Calculated properties

r2SCAN+U gives KNa₂BaFeTi₃Si₄O₁₈ (P1) a density of 3.59 g cm⁻³ and a formation energy with respect to competing phases of 9 meV atom⁻¹.
r2SCAN predicts that HfTeO₅ (Cc) has a density of 7.67 g cm⁻³, a formation energy with respect to competing phases of 91 meV atom⁻¹ and a cohesive energy Ec of 5.36 eV per atom.
r2SCAN gives Sc3Se2S (Immm) a density of 4.61 g cm⁻³, a formation energy with respect to competing phases of 47 meV atom⁻¹, a cohesive energy Ec of 5.25 eV per atom and a density of states at the Fermi level of 0.50 per eV per atom.
PBEsol gives HfSn₂O₆ (Pnnm) a density of 7.68 g cm⁻³ and a formation energy with respect to competing phases of 21 meV atom⁻¹.
r2SCAN gives ZrAuIn (F-43m) a density of 9.90 g cm⁻³, a formation energy with respect to competing phases of -75 meV atom⁻¹ and a cohesive energy Ec of 4.45 eV per atom.
r2SCAN+U predicts that sanmartinite (zinc tungsten oxide) has a density of 7.91 g cm⁻³ and a formation energy with respect to competing phases of -52 meV atom⁻¹. Measurements on ZnWO4 (P2/c) find a density of 7.872 g/cm³ (sanmartinite (wolframite type), 298 K, X-ray density, X-ray diffraction).
r2SCAN gives CoIn8V7O32 (Fmm2) a density of 4.70 g cm⁻³, a formation energy with respect to competing phases of 42 meV atom⁻¹ and a cohesive energy Ec of 5.19 eV per atom.
r2SCAN predicts that Zr₄Cu₃As₈ (P4̄2m) has a density of 7.20 g cm⁻³, a formation energy with respect to competing phases of 25 meV atom⁻¹, a cohesive energy Ec of 4.57 eV per atom and a density of states at the Fermi level of 0.26 per eV per atom.
r2SCAN gives MnCuAs (copper manganese arsenide) (Pnma) a density of 7.06 g cm⁻³, a formation energy with respect to competing phases of 49 meV atom⁻¹ and a cohesive energy Ec of 3.58 eV per atom.
r2SCAN gives VNiSi (Pnma) a density of 6.25 g cm⁻³, a formation energy with respect to competing phases of -51 meV atom⁻¹, a cohesive energy Ec of 5.28 eV per atom and a density of states at the Fermi level of 0.24 per eV per atom.
r2SCAN predicts that K₃Ag₂ (C2/c) has a density of 2.91 g cm⁻³, a formation energy with respect to competing phases of 67 meV atom⁻¹, a cohesive energy Ec of 1.59 eV per atom and a density of states at the Fermi level of 0.35 per eV per atom.
r2SCAN predicts that Zr9S2 (I41/amd) has a density of 6.35 g cm⁻³, a formation energy with respect to competing phases of -6 meV atom⁻¹, a cohesive energy Ec of 5.88 eV per atom and a density of states at the Fermi level of 0.93 per eV per atom.
r2SCAN gives CaLaCu₃ (Cmcm) a density of 5.61 g cm⁻³, a formation energy with respect to competing phases of 12 meV atom⁻¹, a cohesive energy Ec of 3.69 eV per atom and a density of states at the Fermi level of 0.59 per eV per atom.
r2SCAN gives NiIn31S32 (Cm) a density of 4.94 g cm⁻³, a formation energy with respect to competing phases of 36 meV atom⁻¹ and a cohesive energy Ec of 3.38 eV per atom.
HSE06 gives YTi₇Si₈O₂₈ (C2) a density of 3.70 g cm⁻³ and a formation energy with respect to competing phases of 22 meV atom⁻¹.
r2SCAN+rVV10 gives In₄Se₅S (C2/m) a density of 5.86 g cm⁻³, a formation energy with respect to competing phases of 65 meV atom⁻¹ and a cohesive energy Ec of 3.34 eV per atom.